LAK + Landauer transport gives Zn at the Σ3 (112)[1-10] symmetric tilt grain boundary (coherent twin) in bcc Mo (substituting for Mo, 1.37 solute atoms per nm²) (remark: the same calculation in r2SCAN missed its lab check on pure metals' clean boundaries; may not be converged) a segregation-induced change in GB specific resistance of 0.088 fΩ m², a Sharvin-corrected specific resistance of 0.764 fΩ m², an electron reflection coefficient R (mean) of 46.8 % and an area-normalized Landauer conductance of 0.6129 ×10¹⁵ S/m².